Simulation summary

Crystal & Space group & Functional & Atomic volume [Å³ per atom] \\
\hline
TlAlPAs & R3m & PBEsol+D3 & 24.7 \\